First-principles data

Formula & System & Method & Remark & Result \\
\hline
vapor-phase conversion of RhCl(CO) into RhH₂Cl(CO) via H₂ oxidative addition & - & ωB97M-V//ωB97X-D3(BJ) & spin-contaminated & Eckart tunneling coefficient of the highest-lying TS along the singlet reaction path at 100 °C 1; Eckart tunneling coefficient of the highest-lying TS along the singlet reaction path at 200 °C 1; Eckart tunneling coefficient of the highest-lying TS along the singlet reaction path at 300 °C 1; Eckart tunneling coefficient of the highest-lying TS along the singlet reaction path at 400 °C 1 \\
ligand-exchange pathway from AlF₃ + SiH₂Cl₂ to AlClF₂ + SiH₂ClF in the gas phase & - & ωB97M-V//ωB97X-D3(BJ) & - & Eckart tunnelling factor κ at 100 °C for the highest TS 1; Eckart tunnelling factor κ at 200 °C for the highest TS 1; Eckart tunnelling factor κ at 300 °C for the highest TS 1; Eckart tunnelling factor κ at 400 °C for the highest TS 1 \\
homogeneous gas-phase protolytic reaction between TiCl₄ and HI producing TiCl₃I and HCl & - & ωB97M-V//ωB97X-D3(BJ) & - & Eckart tunnelling factor κ at 100 °C for the highest TS 1.2; Eckart tunnelling factor κ at 200 °C for the highest TS 1.1; Eckart tunnelling factor κ at 300 °C for the highest TS 1.1; Eckart tunnelling factor κ at 400 °C for the highest TS 1.1 \\
gas-phase reaction MoF6 + Si(CH3)(OSiH3)3 → Mo(CH3)F5 + SiF(OSiH3)3 & second reactant: a molecular model of a methyl; surface modeled: a low-k organosilicate & ωB97M-V//ωB97X-D3(BJ) & - & Eckart tunnelling factor κ at 100 °C for the highest TS 1; Eckart tunnelling factor κ at 200 °C for the highest TS 1; Eckart tunnelling factor κ at 300 °C for the highest TS 1; Eckart tunnelling factor κ at 400 °C for the highest TS 1 \\
gas-phase silylation WH2Cp2 + SiH4 → WH(SiH3)Cp2 + H2 & - & ωB97M-V//ωB97X-D3(BJ) & - & Eckart tunnelling factor κ at 100 °C for the highest TS 2.3; Eckart tunnelling factor κ at 200 °C for the highest TS 1.6; Eckart tunnelling factor κ at 300 °C for the highest TS 1.4; Eckart tunnelling factor κ at 400 °C for the highest TS 1.3 \\
gas-phase oxidative addition Rh(C2H4)2(acac) + HCl → RhH(C2H4)2(acac)Cl & acac: acetylacetonate & ωB97M-V//ωB97X-D3(BJ) & - & Eckart tunnelling factor κ at 100 °C for the highest TS 1.4; Eckart tunnelling factor κ at 200 °C for the highest TS 1.2; Eckart tunnelling factor κ at 300 °C for the highest TS 1.1; Eckart tunnelling factor κ at 400 °C for the highest TS 1.1 \\
the gas-phase oxidative addition Ru(acac)2(CO) + NH3 → RuH(acac)2(NH2)(CO) & acac: acetylacetonate & ωB97M-V//ωB97X-D3(BJ) & - & Eckart tunnelling factor κ at 100 °C for the highest TS 2; Eckart tunnelling factor κ at 200 °C for the highest TS 1.5; Eckart tunnelling factor κ at 300 °C for the highest TS 1.3; Eckart tunnelling factor κ at 400 °C for the highest TS 1.2 \\
gas-phase reaction between MoO₂F₂ and SiH₄ yielding the addition product MoO(SiH₃)(OH)F₂ & - & ωB97M-V//ωB97X-D3(BJ) & - & Eckart tunnelling factor κ at 100 °C for the highest TS 6.9; Eckart tunnelling factor κ at 200 °C for the highest TS 2.8; Eckart tunnelling factor κ at 300 °C for the highest TS 1.9; Eckart tunnelling factor κ at 400 °C for the highest TS 1.6 \\
gas-phase reaction between MoO₂Cl₂ and H₂ yielding the addition product Mo(OH)₂Cl₂ & - & ωB97M-V//ωB97X-D3(BJ) & - & Eckart tunneling coefficient of the highest-lying TS along the singlet reaction path at 100 °C 450; Eckart tunneling coefficient of the highest-lying TS along the singlet reaction path at 200 °C 12; Eckart tunneling coefficient of the highest-lying TS along the singlet reaction path at 300 °C 4.1; Eckart tunneling coefficient of the highest-lying TS along the singlet reaction path at 400 °C 2.6 \\
homogeneous gas-phase ligand metathesis PtCl₂(CO)₂ + SiH₃N(CH₃)₂ → Pt(N(CH₃)₂)Cl(CO)₂ + SiH₃Cl & - & ωB97M-V//ωB97X-D3(BJ) & - & Eckart tunnelling factor κ at 100 °C for the highest TS 1; Eckart tunnelling factor κ at 200 °C for the highest TS 1; Eckart tunnelling factor κ at 300 °C for the highest TS 1; Eckart tunnelling factor κ at 400 °C for the highest TS 1 \\
the gas-phase addition MoO2Cl2 + BCl3 → MoO(BCl2O)Cl3 & - & ωB97M-V//ωB97X-D3(BJ) & - & Eckart tunnelling factor κ at 100 °C for the highest TS 1; Eckart tunnelling factor κ at 200 °C for the highest TS 1; Eckart tunnelling factor κ at 300 °C for the highest TS 1; Eckart tunnelling factor κ at 400 °C for the highest TS 1 \\
vapor-phase conversion of RhCl(PF₃)₂ into RhHCl₂(PF₃)₂ via HCl oxidative addition & - & ωB97M-V//ωB97X-D3(BJ) & - & Eckart tunnelling factor κ at 100 °C for the highest TS 1; Eckart tunnelling factor κ at 200 °C for the highest TS 1; Eckart tunnelling factor κ at 300 °C for the highest TS 1; Eckart tunnelling factor κ at 400 °C for the highest TS 1 \\
the gas-phase reaction CH3C(O)OH + SiH(NH2)3 → H2 + Si(NH2)3(OC(O)(CH3)) & second reactant: a molecular model of a hydride on nitride; surface modeled: silicon nitride & ωB97M-V//ωB97X-D3(BJ) & - & Eckart tunnelling factor κ at 100 °C for the highest TS 1; Eckart tunnelling factor κ at 200 °C for the highest TS 1; Eckart tunnelling factor κ at 300 °C for the highest TS 1; Eckart tunnelling factor κ at 400 °C for the highest TS 1 \\
Ir(acac)(CO)₂ + NH₃ → IrH(acac)(NH₂)(CO)₂ (gas-phase oxidative addition) & acac: acetylacetonate & ωB97M-V//ωB97X-D3(BJ) & - & Eckart tunnelling factor κ at 100 °C for the highest TS 3.8; Eckart tunnelling factor κ at 200 °C for the highest TS 2.2; Eckart tunnelling factor κ at 300 °C for the highest TS 1.7; Eckart tunnelling factor κ at 400 °C for the highest TS 1.4 \\
ligand-exchange pathway from GeCl₄ + AlH₃ to GeHCl₃ + AlH₂Cl in the gas phase & - & ωB97M-V//ωB97X-D3(BJ) & - & Eckart tunnelling factor κ at 100 °C for the highest TS 1; Eckart tunnelling factor κ at 200 °C for the highest TS 1; Eckart tunnelling factor κ at 300 °C for the highest TS 1; Eckart tunnelling factor κ at 400 °C for the highest TS 1 \\
vapor-phase conversion of IrH(CO)₃ into IrH₂(OH)(CO)₃ via H₂O oxidative addition & - & ωB97M-V//ωB97X-D3(BJ) & - & Eckart tunnelling factor κ at 100 °C for the highest TS 4.9; Eckart tunnelling factor κ at 200 °C for the highest TS 2.4; Eckart tunnelling factor κ at 300 °C for the highest TS 1.8; Eckart tunnelling factor κ at 400 °C for the highest TS 1.5 \\
gas-phase reaction Al(CH3CH(CH3)O)(CH3)2 + cyclo[OSiH2OSiH2] → Al(OSiH2OSiH2CH3)(CH3CH(CH3)O)(CH3) & second reactant: a molecular model of a siloxane ring of two Si; surface modeled: silica & ωB97M-V//ωB97X-D3(BJ) & - & Eckart tunnelling factor κ at 100 °C for the highest TS 1; Eckart tunnelling factor κ at 200 °C for the highest TS 1; Eckart tunnelling factor κ at 300 °C for the highest TS 1; Eckart tunnelling factor κ at 400 °C for the highest TS 1 \\
ligand-exchange pathway from GeCl₄ + Al(CH₃)₃ to GeCl₃CH₃ + Al(CH₃)₂Cl in the gas phase & - & ωB97M-V//ωB97X-D3(BJ) & - & Eckart tunnelling factor κ at 100 °C for the highest TS 1; Eckart tunnelling factor κ at 200 °C for the highest TS 1; Eckart tunnelling factor κ at 300 °C for the highest TS 1; Eckart tunnelling factor κ at 400 °C for the highest TS 1 \\
gas-phase reaction between MoO₂F₂ and SiH₄ yielding the addition product Mo(SiH₃O)(OH)F₂ & - & ωB97M-V//ωB97X-D3(BJ) & - & Eckart tunneling coefficient of the highest-lying TS along the singlet reaction path at 100 °C 4.1; Eckart tunneling coefficient of the highest-lying TS along the singlet reaction path at 200 °C 2.2; Eckart tunneling coefficient of the highest-lying TS along the singlet reaction path at 300 °C 1.7; Eckart tunneling coefficient of the highest-lying TS along the singlet reaction path at 400 °C 1.4 \\
gas-phase reaction WF6 + SiH3OH → W(OSiH3)F5 + HF & second reactant: a molecular model of a lone silanol, in its smallest model; surface modeled: silica & ωB97M-V//ωB97X-D3(BJ) & - & Eckart tunnelling factor κ at 100 °C for the highest TS 1.1; Eckart tunnelling factor κ at 200 °C for the highest TS 1.1; Eckart tunnelling factor κ at 300 °C for the highest TS 1; Eckart tunnelling factor κ at 400 °C for the highest TS 1 \\
vapor-phase conversion of RhCl(PF₃) into Rh(SiH₂Cl)Cl₂(PF₃) via SiH₂Cl₂ oxidative addition & - & ωB97M-V//ωB97X-D3(BJ) & - & Eckart tunneling coefficient of the highest-lying TS along the singlet reaction path at 100 °C 1; Eckart tunneling coefficient of the highest-lying TS along the singlet reaction path at 200 °C 1; Eckart tunneling coefficient of the highest-lying TS along the singlet reaction path at 300 °C 1; Eckart tunneling coefficient of the highest-lying TS along the singlet reaction path at 400 °C 1 \\
gas-phase reaction Ru(C2H5)Cp(CO) + Si(OH)(OSiH3)3 → RuH(OSi(OSiH3)3)(C2H5)Cp(CO) & second reactant: a molecular model of a lone silanol; surface modeled: silica & ωB97M-V//ωB97X-D3(BJ) & - & Eckart tunnelling factor κ at 100 °C for the highest TS 2.5; Eckart tunnelling factor κ at 200 °C for the highest TS 1.8; Eckart tunnelling factor κ at 300 °C for the highest TS 1.5; Eckart tunnelling factor κ at 400 °C for the highest TS 1.3 \\
gas-phase reaction HfCp2Cl2 + SiH3OH → Hf(OSiH3)CpCl2 + CpH & second reactant: a molecular model of a lone silanol, in its smallest model; surface modeled: silica & ωB97M-V//ωB97X-D3(BJ) & - & Eckart tunnelling factor κ at 100 °C for the highest TS 2.8; Eckart tunnelling factor κ at 200 °C for the highest TS 1.8; Eckart tunnelling factor κ at 300 °C for the highest TS 1.5; Eckart tunnelling factor κ at 400 °C for the highest TS 1.3 \\
gas-phase reaction HCl + cyclo[OSiH2OSiH2] → HOSiH2OSiH2Cl & second reactant: a molecular model of a siloxane ring of two Si; surface modeled: silica & ωB97M-V//ωB97X-D3(BJ) & - & Eckart tunnelling factor κ at 100 °C for the highest TS 1.3; Eckart tunnelling factor κ at 200 °C for the highest TS 1.2; Eckart tunnelling factor κ at 300 °C for the highest TS 1.1; Eckart tunnelling factor κ at 400 °C for the highest TS 1.1 \\